r2SCAN gives Sr₃LaTiNb₃O₁₂ (R3̄m) an E_f of -3.18 eV per atom.
PBEsol predicts that Sc₄Os₃Pb (Im3̄m) has an E_f of -0.27 eV per atom.
r2SCAN predicts that Ba3PbRuO6 (R-3c) has an E_f of -2.19 eV per atom.
r2SCAN+U predicts that 2H-CuCoO₂ (spin-unpolarized) has an E_f of -1.06 eV per atom.